DFT results

formula & space group & case & method & remark & result \\
\hline
BrC$_2$N$_2$NiRb & I4/mmm, No. 139 & neutral point defect V$_\text{Ni}$ (next to 4 N), supercell of 28 atoms & r²SCAN & doubtful & theoretical widest gap near the Fermi level 0.775 eV; theoretical gap between filled and empty levels 0.000 eV \\
RhNiCu2 & C2/m & (010) surface, 6.4 Å film & BLYP & - & net moment 0.24 μB/atom \\
CrISe & Pmmn, No. 59 & nanosheet, 3 monolayers & r²SCAN & - & largest spin moment on one atom 3.156 μB \\
GeIn$_2$La$_3$ & P-3m1, No. 164 & (10-10) surface, 14.0 Å slab & vdW-DF3-opt1 & doubtful: it includes the strain energy of another functional's geometry & surface energy 1.04 J/m2 \\
IrLa$_2$Pt$_3$Si$_4$ & P-4m2, No. 115 & point defect Pd$_\text{Pt}$ (4-fold site), 1 of 12 replaced & PET-OMat-S (machine-learned potential) & - & substitution energy 0.37 eV \\
Bi$_2$HgSn$_2$ & P-1, No. 2 & (100) surface, 8.8 Å slab & PBEsol & doubtful & density of states within about 0.2 eV of the Fermi level 0.458 states/eV per atom \\
GaLa$_2$Pt$_3$Si$_4$ & P-4m2, No. 115 & neutral point defect V$_\text{Si}$ (site 1 of 3), 30-atom supercell, referenced to the pure elements & BEEF-vdW & doubtful: it includes the strain energy of another functional's geometry & defect formation energy 1.45 eV \\
Mo2Cr3Fe & R-3m & W substituting for Mo, 1 in 8 & HSE06 & - & density of states within about 0.4 eV of the Fermi level 0.747 states/eV per atom \\
CoPtF6 & R-3 & Cr substituting for Co, 1 in 4 & SCAN+rVV10 & - & net spin moment of the cell 11 μB; largest spin moment on one atom 2.740 μB \\
Zr3Ti2N5 & Immm & - & PET-MAD-S 1.6 (machine-learned potential) & - & lowest optical phonon at the zone centre (negative if imaginary) 126.0 cm⁻¹ \\
AuTiZn$_2$ & F-43m, No. 216 & (110) surface, 4.4 Å slab & r²SCAN & - & surface energy 1.27 J/m2 \\
Sr2TiO3F2 & P4/nmm & (100) surface, 5.6 Å film & HSE06 & - & mean distance to the nearest neighbour 2.110 Å; distance between the film's outermost nuclei 5.520 Å; shortest distance between two atoms 1.687 Å \\